{"formula": "tetragonal Al2MnTa", "sg": "P4/mmm", "xc": "DFT (PBEsol)", "calculated density [g/cc]": 8.335, "mean NN distance [Å]": 2.619, "unit cell dimension a [Å]": 2.810, "cell parameter along the c axis [Å]": 7.312, "average of the 12 shortest interatomic distances from the Ta site [Å]": 2.840}
{"formula": "hexagonal GaInCu2O4", "sg": "P-6m2", "xc": "r2SCAN meta-GGA", "calculated density [g/cc]": 6.356, "mean NN distance [Å]": 1.902, "unit cell dimension a [Å]": 3.132, "cell parameter along the c axis [Å]": 23.10, "average of the 6 shortest interatomic distances from the In site [Å]": 2.141}
{"formula": "Hf4Ru2NiGa", "sg": "R-3m", "xc": "r2SCAN meta-GGA", "calculated density [g/cc]": 12.79, "mean NN distance [Å]": 2.742, "unit cell dimension a [Å]": 4.573, "average of the 14 shortest interatomic distances from the Hf site [Å]": 2.990}
{"formula": "FeNb2O6", "sg": "P42/mnm", "xc": "HSE06 hybrid DFT", "calculated density [g/cc]": 5.410, "mean NN distance [Å]": 1.982, "unit cell dimension a [Å]": 4.770, "cell parameter along the c axis [Å]": 9.111, "average of the 6 shortest interatomic distances from the Fe site [Å]": 2.137}